Computed values

With r2SCAN, we obtain for Fe3GeSc2 (P6_3/mmc, #194) a logarithmic volume derivative of the magnetic moment of 0.98 and a B of 120 GPa.
With r2SCAN, we obtain for F6MgNa2Pb (R3, #146) a me* in the ab plane of 1.0 m0 and a c-axis electron effective mass of 0.90 m0.
Calculations on Sc2H4S (R-3m) with r2SCAN yield a n(Sc 3d) per atom summed over filled states of 1.8, an occupied Sc 3d band centre relative to EF of -4.87 eV, a n(H 1s) per atom summed over filled states of 1.2, an occupied H 1s band centre relative to EF of -5.67 eV, a n(S 3p) per atom summed over filled states of 4.8 and an occupied S 3p band centre relative to EF of -4.80 eV.
Calculations on AuMo4V5 (P4/mmm, #123) with r2SCAN yield a ⟨q_Bader⟩(V) of 0.74 e, a ⟨q_Bader⟩(Mo) of -0.62 e and a ⟨q_Bader⟩(Au) of -1.19 e.
Calculations on Mg14ZnBi (P-6m2) with r2SCAN yield an EFG tensor eigenvalue Vzz for Zn of -0.40 ×10²¹ V/m², an asymmetry parameter η of the Zn EFG tensor of 0.00, an absolute value of eQV_zz/h at the zinc nucleus of 1.18 MHz, a frequency of the uppermost Zn NQR line of 0.354 MHz, an EFG tensor eigenvalue Vzz for Bi of 18.7 ×10²¹ V/m² and an asymmetry parameter η of the Bi EFG tensor of 0.00.
With r2SCAN, we obtain for γ-brass Ni2Zn11 an EFG tensor eigenvalue Vzz for Ni of -1.03 ×10²¹ V/m², an asymmetry parameter η of the Ni EFG tensor of 0.00, an absolute value of eQV_zz/h at the nickel nucleus of 4.02 MHz and a frequency of the uppermost Ni NQR line of 2.01 MHz.
Calculations on AgBiIn4S8 (R3m, #160) with r2SCAN yield a bulk modulus of 67 GPa.
Calculations on C38H32Cl4Si2 (P-1, #2) with r2SCAN+rVV10 yield a n(Si 3p) per atom summed over filled states of 1.9, a n(C 2p) per atom summed over filled states of 3.1, a n(H 1s) per atom summed over filled states of 0.7, a hydrogen 1s band centre (filled states only, valence band top at zero) of -5.34 eV, a n(Cl 3p) per atom summed over filled states of 5.1 and a chlorine 3p band centre (filled states only, valence band top at zero) of -3.05 eV.